1. Ca2PdRh (Fm-3m, cubic): r2SCAN density of states within about 0.2 eV of the Fermi energy 0.359 states/eV per atom, intraband plasma frequency ωp (isotropic average) 5.516 eV, ρ × λ (directional average) 13.53 10⁻¹⁶ Ω m²